Simulation summary

* 1T-lithium titanium disulfide (space group P-3m1, trigonal): PBEsol ρλ figure of merit for basal-plane transport 10.43 10⁻¹⁶ Ω m², c-axis resistivity–mean free path product 50.18 10⁻¹⁶ Ω m²
* Zr2RuN (space group P63/mmc), on the lattice of Zr2RuC: AM05 density of states within about 0.2 eV of the Fermi energy 0.418 states/eV per atom